According to phonons at Γ and the response to a field (r²SCAN), KGaSb4 (Pnma) (temperature: 600, bands: hse06, carriers: holes, doping: 19) has a static relative permittivity supplied to AMSET of 13.6 and an effective energy of the polar optical phonons of 14 meV.

At the phonons at Γ and the response to a field (r²SCAN) level, LiSrBi (Pnma) (temperature: 600, bands: hse06, carriers: electrons, doping: 19) shows a static relative permittivity supplied to AMSET of 18.2 and an effective energy of the polar optical phonons of 18 meV.

At the phonons at Γ and the response to a field (r²SCAN+rVV10) level, RbInSb4 (C2) (temperature: 600, bands: hse06, carriers: electrons, doping: 19) shows a static relative permittivity supplied to AMSET of 13.0 and an effective energy of the polar optical phonons of 12 meV.

According to phonons at Γ and the response to a field (r²SCAN), Ag2MgGeSe4 (I-42m) (temperature: 900, bands: hse06, carriers: holes, doping: 19) has a static relative permittivity supplied to AMSET of 9.9 and an effective energy of the polar optical phonons of 26 meV.

According to phonons at Γ and the response to a field (r²SCAN), Li2CdCl4 (P4_122) (temperature: 600, bands: hse06, carriers: electrons, doping: 19) has a static relative permittivity supplied to AMSET of 7.1 and an effective energy of the polar optical phonons of 36 meV.

At the phonons at Γ and the response to a field (r²SCAN) level, LaSc3Te6 (C2/m) (temperature: 900, bands: hse06, carriers: electrons, doping: 19) shows a static relative permittivity supplied to AMSET of 19.3 and an effective energy of the polar optical phonons of 23 meV.

At the phonons at Γ and the response to a field (r²SCAN) level, ordered SnSe0.5S0.5 (Pmn2_1) (temperature: 900, bands: hse06, carriers: holes, doping: 19) shows a static relative permittivity supplied to AMSET of 24.0 and an effective energy of the polar optical phonons of 26 meV.

According to phonons at Γ and the response to a field (r²SCAN), chalcopyrite BeSnAs2 (I-42d) has a static relative permittivity supplied to AMSET of 13.3 and an effective energy of the polar optical phonons of 28 meV.

At the phonons at Γ and the response to a field (r²SCAN) level, InGaTe5 (I-4) (temperature: 600, bands: hse06, carriers: electrons, doping: 19) shows a static relative permittivity supplied to AMSET of 21.7 and an effective energy of the polar optical phonons of 17 meV.

At the phonons at Γ and the response to a field (r²SCAN+rVV10) level, alpha-germanium telluride (R3m) (temperature: 900, bands: hse06, carriers: electrons, doping: 19) shows a static relative permittivity supplied to AMSET of 81.5 and an effective energy of the polar optical phonons of 20 meV.

According to phonons at Γ and the response to a field (r²SCAN+rVV10), TlCu2VTe4 (Cc) (temperature: 600, bands: hse06, carriers: holes, doping: 19) has a static relative permittivity supplied to AMSET of 17.2 and an effective energy of the polar optical phonons of 6 meV.

According to phonons at Γ and the response to a field (r²SCAN+rVV10), alpha-SnS (Pnma) (temperature: 300, bands: hse06, carriers: holes, doping: 19) has a static relative permittivity supplied to AMSET of 27.6 and an effective energy of the polar optical phonons of 32 meV.

According to phonons at Γ and the response to a field (r²SCAN+rVV10), chalcopyrite MgSnAs2 (I-42d) (temperature: 600, bands: hse06, carriers: electrons, doping: 19) has a static relative permittivity supplied to AMSET of 12.0 and an effective energy of the polar optical phonons of 31 meV.

At the phonons at Γ and the response to a field (r²SCAN+rVV10) level, SnGeS2 (P21/m) shows a static relative permittivity supplied to AMSET of 24.7 and an effective energy of the polar optical phonons of 31 meV.

At the phonons at Γ and the response to a field (r²SCAN+rVV10) level, PbSnGeTe3 (Cm) (temperature: 600, bands: hse06, carriers: holes, doping: 19) shows a static relative permittivity supplied to AMSET of 135.6 and an effective energy of the polar optical phonons of 16 meV.

According to phonons at Γ and the response to a field (r²SCAN), Sr2HgSn (Fm-3m) (temperature: 600, bands: hse06, carriers: holes, doping: 19) has a static relative permittivity supplied to AMSET of 72.1 and an effective energy of the polar optical phonons of 11 meV.